Simulation summary

DFT-PBE predicts that Na8Mg3InPb4 (P-6m2) (remark: doubtful: the cell and its end members may not have kept one structure) has an energy relative to the composition-weighted average of Na2MgPb and Na2InPb in their P63/mmc forms of 2.150 meV per atom.